1. SnGa2Ir (space group Cmcm, orthorhombic), Sn-119 Mossbauer data: r²SCAN isomer shift (IS) at the Sn site relative to CaSnO3 or SnO2 2.13 mm/s, Sn quadrupole splitting -2.64 mm/s, main component Vzz of the EFG tensor at Sn 29.8 ×10²¹ V/m², ηQ(Sn) 0.66
2. Fe2NaKBr8 (space group P-3, trigonal): HSE06 calculated band gap 3.10 eV